Calculated properties

Crystal & Symmetry & System & lab value & Functional & Remark & Formation energy [eV per atom] \\
\hline
InPbTeF & P4/nmm & - & - & DFT (PBEsol) & - & -0.89 \\
Ag3Sn4 & P-3m1 & - & - & r2SCAN meta-GGA & - & 0.15 \\
IrPtGe2Si2 & R-3m & - & - & TPSS & doubtful: it includes the strain energy of another functional's geometry & -0.31 \\
Pd$_2$Cu$_2$Sn & C2/m, monoclinic & - & - & r2SCAN meta-GGA & - & -0.24 \\
Ti2Re2S7Te & Pm & - & - & rVV10 & - & -0.89 \\
VNi$_7$ & P-6m2, hexagonal & - & - & DFT (PBEsol) & - & -0.10 \\
BaN$_6$ & P2$_1$/m, monoclinic & - & formation enthalpy = -22.2 kJ/mol (298 K) & PBEsol+D3 & - & -0.47 \\
RbMoBr6 & R-3m & - & - & MACE-MPA-0 (machine-learned potential) & - & -0.99 \\
Ca$_2$HfZrSb$_4$ & P2/m, monoclinic & - & - & SCAN+rVV10 & doubtful: it includes the strain energy of another functional's geometry & -0.84 \\
SrAg6Sn2 & P4/mmm & - & - & DFT (PBEsol) & - & -0.18 \\
CsTlMg2Sb2 & P-3m1 & - & - & DFT (PBEsol) & - & -0.40 \\
Ca4AgTiN2 & Amm2 & - & - & DFT-LDA & doubtful: it includes the strain energy of another functional's geometry & -0.61 \\
MgYAg$_2$ & P6$_3$/mmc, hexagonal & - & - & r2SCAN meta-GGA & - & -0.30 \\
Zr3PtNiAgAl3 & P-6 & - & - & DFT (PBEsol) & - & -0.68 \\
Au3TeSe3Br & R3m & - & - & PET-OMat-S (machine-learned potential) & - & -0.03 \\
Cu2HgAl2S5 & Cm & - & - & MACE-MPA-0 (machine-learned potential) & - & -0.65 \\
B$_3$Al$_5$As$_3$P$_5$ & R3m, rhombohedral & - & - & HSE06 hybrid DFT & doubtful: it includes the strain energy of another functional's geometry & -0.30 \\
Ag$_3$InAl$_2$Se$_6$ & I-4, tetragonal & - & - & r2SCAN meta-GGA & - & -0.67 \\
Cu3AlGa2Te6 & Cm & Cm order with 40% unlike pairs & - & r2SCAN meta-GGA & - & -0.31 \\
Ba$_4$CaO$_5$ & I4/m, tetragonal & - & - & BLYP & doubtful: it includes the strain energy of another functional's geometry & -2.73 \\
Mo$_2$NbGe$_2$ & P4/mbm, tetragonal & - & - & revTPSS & doubtful: it includes the strain energy of another functional's geometry & -0.20 \\
ZnAl2B6 & P6/mmm & P6/mmm order with 42% unlike pairs & - & DFT-LDA & doubtful: it includes the strain energy of another functional's geometry & 0.04 \\
Ba$_2$Mo$_2$CO$_5$ & P4/mmm, tetragonal & - & - & DFT-LDA & doubtful: it includes the strain energy of another functional's geometry & -2.31 \\
Pb$_2$ZnO$_2$Cl$_2$ & C2/m, monoclinic & - & - & DFT-LDA & doubtful: it includes the strain energy of another functional's geometry & -1.45 \\